DFT results

ordered In0.375Ga0.25Al0.375As in Cm, #8, neutral Al(In) (site 2 of 3), 48-atom cell, from the pure elements by PET-OMAD-S (machine-learned potential) → defect formation energy -0.59 eV
ordered Sn0.5Ge0.5Te in Cm, #8, neutral V(Te) (site 6 of 8), 48-atom cell, from the pure elements by r2SCAN+SOC (remark: doubtful: it includes the strain energy of another functional's geometry) → defect formation energy 2.35 eV
Hf3Zr2CN4 in R3m, neutral Hf vacancy (site 2 of 3), 30-atom cell, from the pure elements by r²SCAN → defect formation energy 4.61 eV
barium zinc nitride Ba4Zn4N in I4/mmm, #139, neutral V(N), 36-atom cell, from the pure elements by PET-OMat-S (machine-learned potential) → defect formation energy 0.82 eV
intermetallic Pd2Ni in I4/mmm, #139, neutral V(Ni), 27-atom cell, Pd-rich by GGA-PBEsol → defect formation energy 1.22 eV
demicheleite-(Cl) (BiSCl) in Pnma, neutral Ar interstitial, 24-atom cell, from the pure elements by r2SCAN+D4 (remark: doubtful: it includes the strain energy of another functional's geometry) → defect formation energy 1.89 eV
In2GaAlSb4 in P-4m2, neutral Al-on-Ga antisite, 32-atom cell, from the pure elements by PET-OMat-S (machine-learned potential) → defect formation energy -0.02 eV
Fe3Co2Ga3 in R3m, neutral Co-on-Ga antisite (site 3 of 3), 48-atom cell, from the pure elements by PET-OMat-S (machine-learned potential) → defect formation energy 0.61 eV
chromium silicide CrSi2 in Fddd, #70, neutral V(Cr), 36-atom cell, Si-rich by LDA (remark: doubtful: it includes the strain energy of another functional's geometry) → defect formation energy 1.80 eV
VNi7 in Fm-3m, neutral Ni vacancy (next to 12 Ni), 32-atom cell, Ni-rich by SOGGA → defect formation energy 1.83 eV
tantalum ruthenium nickel silicide Ta2RuNiSi2 in R3m, #160, neutral V(Si) (4-fold site), 24-atom cell, from the pure elements by SevenNet-0+D3(BJ) (machine-learned potential) → defect formation energy 3.39 eV
TlSbO3 in R-3, #148, neutral Sb(i), 30-atom cell, from the pure elements by GGA-PBEsol → defect formation energy 2.46 eV
lanthanum tantalum oxide LaTa3O9 in Pnma, #62, neutral V(O) (site 4 of 6), 52-atom cell, from the pure elements by GGA-PBEsol → defect formation energy 5.29 eV
lithium calcium antimonide LiCaSb in Pnma, #62, neutral Sb(i), 24-atom cell, from the pure elements by HSE (remark: doubtful: it includes the strain energy of another functional's geometry) → defect formation energy 3.04 eV
La2Cr2C3 in C2/m, neutral H interstitial, 28-atom cell, from the pure elements by GGA-PBEsol → defect formation energy -0.56 eV
Sn3Zr2S5Se5 in P3m1, #156, neutral V(Se) (site 1 of 5), 45-atom cell, from the pure elements by PET-MAD-S 1.6+D3(BJ) (machine-learned potential) → defect formation energy 1.54 eV